Computed values

glassy InGaZnO4, In atom (neighbours O at 2.05, 2.12, 2.16, 2.29 and 2.44 Å; nearest metal Ga at 2.98 Å; 2.03 Å from the defect) with the most spin in its sphere at an O vacancy (charge +1; the missing O was bonded to 2 In and 2 Ga; nearest metals In at 2.0 Å, Ga at 2.1 Å, Ga at 2.3 Å, In at 2.6 Å and Zn at 2.9 Å) / DFT (r2SCAN) (remark: a learned potential made the glass; it may ionize in a larger cell; this form is never the stable one in HSE06) / s-orbital spin population in the atom's PAW sphere 0.059 electrons / α minus β p-electron population in the atom's PAW sphere 0.041 electrons / d-orbital spin population in the atom's PAW sphere 0.011 electrons